Within DFT (r2SCAN), Ba2P [I4/mmm, #139] is found to have a C33 of 79.89 GPa, a C44 of 11.71 GPa, a Poisson's ratio νH in the Hill approximation of 0.258, an isotropic aggregate VP of 3.286 km/s, a polycrystalline transverse sound velocity of 1.876 km/s and a Debye temperature (elastic) of 188.2 K. RhCu5 [Cmmm, #65] ([100], [001] shear strain component = +5.4%) was studied in r2SCAN+SOC, where its calculated energy gap equals 0.00 eV.